Cu (copper) in Fm-3m, #225, fluorine on a lattice site (F_Cu), 108-site supercell
functional: DFT (r2SCAN)
remark: not checked against measurements
energetic preference for this site over interstitial F (any removed host atom referenced to the bulk): 0.93 eV